First-principles data

- gaseous sulfuryl chloride (SO2Cl2), Cl atom (bonded to S; one of 2 alike), in the isolated-molecule limit: r²SCAN+rVV10 bond length Cl-S 2.03 Å